With r2SCAN, we obtain for ordered MgHf0.5Zr0.5O3 in R3 a magnetization M of 0.00 μ_B/atom.
Calculations on Sc4Ge4NO2F27 in Pm with r²SCAN+rVV10 yield a magnetization M of 0.00 μ_B/atom.
Calculations on AuAlWO6 in Pc with r2SCAN yield a magnetization M of 0.00 μ_B/atom.
Calculations on Ca2LaMn2FeO9 in P-3c1 with r²SCAN+U yield a magnetization M of 0.00 μ_B/atom.
With r2SCAN, we obtain for Ti11Co2NiC11 in P4/mmm (remark: the magnetic order is undecided) a magnetization M of 0.17 μ_B/atom.
With r²SCAN+rVV10, we obtain for ZrSi2S6 in P-3m1 a magnetization M of 0.00 μ_B/atom.
With r²SCAN+U, we obtain for La2VO5 in P2_1/m a magnetization M of 0.00 μ_B/atom.
Calculations on bcc Fe with r2SCAN yield a magnetization M of 2.65 μ_B/atom. Measurements on it find a saturation moment per atom of 2.2 μB (bcc, 0 K).
With r²SCAN+U, we obtain for CoMnAlO4 in Imma a magnetization M of 0.00 μ_B/atom.
Calculations on Ti3Ta3Mn6Ge2Si4 in P-62m with r2SCAN (remark: the magnetic order is undecided) yield a magnetization M of 0.00 μ_B/atom.
Calculations on Ga2SnO3 in P2/m with r²SCAN+rVV10 yield a magnetization M of 0.00 μ_B/atom.
Calculations on W2ReBe4B4 in I4/mmm with r2SCAN yield a magnetization M of 0.00 μ_B/atom.